We ran r2SCAN on an O atom (bonded to 2 In and 1 Zn at 1.83 to 2.20 Å) in InGaZnO4 in a low-density amorphous state at 4.75 g/cm³ (melt-quench model no. 8, without defects) (remark: such values missed their lab check; a learned potential made the glass) and found that its C_Q(¹⁷O) is 4.09 MHz and its asymmetry parameter of the nuclear quadrupole interaction is 0.08.